Simulation summary

| Formula | Symmetry | Theory | net magnetization [Bohr magnetons per atom] |
|---|---|---|---|
| SnReSe4 | P2/m | DFT (LDA) | 0.00 |
| HfVGa4 | Pmmm | DFT-PBE | 0.15 |